First-principles data

thermal ALD of Al3Sc on Al/Sc-terminated Al3Sc(111) from ScCp3, then Al(CH3CH(CH2)CH3)3, doses: 10 Pa for 2 s then 100 Pa for 10 s, with 5 s purges by a mean-field microkinetic model on RPBE//rev-vdW-DF2 (worse than guessing on published processes) (remark: this model missed its lab check; the precursor already loosens a ligand as it lands; the model has no sink for the precursor's carbon, so any that stays limits growth; no growth of Al3Sc, with solid C favoured; that may be false, as this functional puts deposition too far uphill) -> net Al deposition per ALD cycle at 200 °C 0.00 atoms/nm², net Sc deposition per ALD cycle at 200 °C 0.00 atoms/nm², net Al deposition per ALD cycle at 400 °C 0.00 atoms/nm², net Sc deposition per ALD cycle at 400 °C 0.00 atoms/nm²
thermal ALD of NiAl on Al/Ni-terminated NiAl(110) from Ni(CO)4, then AlCl3, then H2, doses: 10 Pa for 2 s then 100 Pa for 10 s then 100 Pa for 10 s, with 5 s purges by a mean-field microkinetic model on RPBE//rev-vdW-DF2 (worse than guessing on published processes) (remark: this model missed its lab check; growth from the precursor alone may be false; the model has no sink for the precursor's carbon, so any that stays limits growth; no growth of NiAl; that may be false, as this functional puts deposition too far uphill; not yet steady) -> net Al deposition per ALD cycle at 400 °C -0.0086 atoms/nm², net Ni deposition per ALD cycle at 400 °C -0.0075 atoms/nm²
Al3Ti film grown by thermal ALD from successive Ti(CH3)Cl3, Al(CH3)3 and H2 exposures, in that order, on Al-terminated Al3Ti(110), doses: 10 Pa for 2 s then 100 Pa for 10 s then 100 Pa for 10 s, with 5 s purges by a mean-field microkinetic model on rev-vdW-DF2 (worse than guessing on published processes) (remark: this model missed its lab check; the model has no sink for the precursor's carbon, so any that stays limits growth; saturation is unsure, as dense layers rebuild the surface; self-limited growth, off the film's composition, with solid TiC favoured) -> net Al deposition per ALD cycle at 300 °C 0.22 atoms/nm², net Ti deposition per ALD cycle at 300 °C 0.20 atoms/nm²
thermal atomic layer deposition of IrAl from Ir(CH2CHCH2)(CO)3 followed by Al(C2H5)3 on the mixed Al/Ir-terminated IrAl(110) surface, doses: 10 Pa for 2 s then 100 Pa for 10 s, with 5 s purges by a mean-field microkinetic model on RPBE//rev-vdW-DF2 (worse than guessing on published processes) (remark: this model missed its lab check; growth from the precursor alone may be false; the model has no sink for the precursor's carbon, so any that stays limits growth; no growth of IrAl, with solid C favoured; that may be false, as this functional puts deposition too far uphill) -> net Al deposition per ALD cycle at 100 °C 0.00 atoms/nm², net Ir deposition per ALD cycle at 100 °C 0.00 atoms/nm², net Al deposition per ALD cycle at 200 °C 0.00 atoms/nm², net Ir deposition per ALD cycle at 200 °C 0.00 atoms/nm², net Al deposition per ALD cycle at 400 °C 0.00 atoms/nm², net Ir deposition per ALD cycle at 400 °C 0.00 atoms/nm²
three-step thermal ALD of TiAl on aluminum-terminated γ-phase TiAl(110) with Ti(C6H6)2, Al(CH3)2Cl and H2 dosed in that order, doses: 10 Pa for 2 s then 100 Pa for 10 s then 100 Pa for 10 s, with 5 s purges by a mean-field microkinetic model on r²SCAN+rVV10//rev-vdW-DF2 (worse than guessing on published processes) (remark: this model missed its lab check; the model has no sink for the precursor's carbon, so any that stays limits growth; saturation is unsure, as dense layers rebuild the surface; the slab's lower magnetic state isn't used; no growth of TiAl, with solid TiC favoured; that may be false, as this functional puts deposition too far uphill) -> net Al deposition per ALD cycle at 100 °C 0.00 atoms/nm², net Ti deposition per ALD cycle at 100 °C 0.00 atoms/nm²
Rh(acac)3/purge/AlCl3/purge/H2/purge sequence for thermal ALD of RhAl on Al/Rh-terminated RhAl(110), doses: 10 Pa for 2 s then 100 Pa for 10 s then 100 Pa for 10 s, with 5 s purges, acac: acetylacetonate by a mean-field microkinetic model on r²SCAN+rVV10//rev-vdW-DF2 (worse than guessing on published processes) (remark: this model missed its lab check; the model has no sink for the precursor's carbon, so any that stays limits growth; no growth of RhAl, with solid Al2O3 favoured; that may be false, as this functional puts deposition too far uphill) -> net Al deposition per ALD cycle at 100 °C 0.00 atoms/nm², net Rh deposition per ALD cycle at 100 °C 0.00 atoms/nm², net Al deposition per ALD cycle at 200 °C 0.00 atoms/nm², net Rh deposition per ALD cycle at 200 °C 0.00 atoms/nm², net Al deposition per ALD cycle at 300 °C 0.00 atoms/nm², net Rh deposition per ALD cycle at 300 °C 0.00 atoms/nm²
thermal ALD of CuAl2 on Al-terminated θ-CuAl2(001) from Cu(P(CH3)3)Cp, then AlH3(N(CH3)3), doses: 10 Pa for 2 s then 100 Pa for 10 s, with 5 s purges by a mean-field microkinetic model on r²SCAN+rVV10//rev-vdW-DF2 (worse than guessing on published processes) (remark: this model missed its lab check; the precursor already loosens a ligand as it lands; the model has no sink for the precursor's carbon, so any that stays limits growth; saturation is unsure, as dense layers rebuild the surface; the cycles deposit an excess of the co-reactant's metal, off the film's composition, with solid AlN favoured; the amount may depend on the film's assumed reach; the co-reactant alone keeps depositing its own metal) -> net Al deposition per ALD cycle at 400 °C 280000 atoms/nm², net Cu deposition per ALD cycle at 400 °C 19 atoms/nm²
Ta(CH3)3Cl2/Al(CH3)3 thermal ALD of Al3Ta (Ta(CH3)3Cl2 dosed first) on Al-terminated Al3Ta(110), doses: 10 Pa for 2 s then 100 Pa for 10 s, with 5 s purges by a mean-field microkinetic model on r²SCAN+rVV10//rev-vdW-DF2 (worse than guessing on published processes) (remark: this model missed its lab check; growth from the precursor alone may be false; the model has no sink for the precursor's carbon, so any that stays limits growth; saturation is unsure, as dense layers rebuild the surface; no growth of Al3Ta, with solid TaC favoured; that may be false, as this functional puts deposition too far uphill; not yet steady) -> net Al deposition per ALD cycle at 200 °C 0.021 atoms/nm², net Ta deposition per ALD cycle at 200 °C 0.00 atoms/nm²
thermal ALD of RuAl on Al-terminated RuAl(100) using Ru3(CO)12 followed by AlH3(N(CH3)3), doses: 10 Pa for 2 s then 100 Pa for 10 s, with 5 s purges by a mean-field microkinetic model on RPBE//rev-vdW-DF2 (worse than guessing on published processes) (remark: this model missed its lab check; growth from the precursor alone may be false; the model has no sink for the precursor's carbon, so any that stays limits growth; some by-products' volatility is assumed; the cycles deposit an excess of the co-reactant's metal, with solid Al2O3 favoured; the co-reactant alone keeps depositing its own metal) -> net Al deposition per ALD cycle at 200 °C 6.7 atoms/nm², net Ru deposition per ALD cycle at 200 °C 0.00 atoms/nm², net Al deposition per ALD cycle at 300 °C 1400 atoms/nm², net Ru deposition per ALD cycle at 300 °C 0.00 atoms/nm²
thermal ALD of CoAl on Al/Co-terminated CoAl(110) from Co(iPr-dad)2, then AlI3, then H2, doses: 10 Pa for 2 s then 100 Pa for 10 s then 100 Pa for 10 s, with 5 s purges, iPr-dad: 1,4-diisopropyl-1,4-diazabutadiene by a mean-field microkinetic model on optB88-vdW//rev-vdW-DF2 (worse than guessing on published processes) (remark: this model missed its lab check; the model has no sink for the precursor's carbon, so any that stays limits growth; self-limited growth, off the film's composition, with solid AlN favoured; not yet steady) -> net Al deposition per ALD cycle at 300 °C 0.11 atoms/nm², net Co deposition per ALD cycle at 300 °C 0.37 atoms/nm²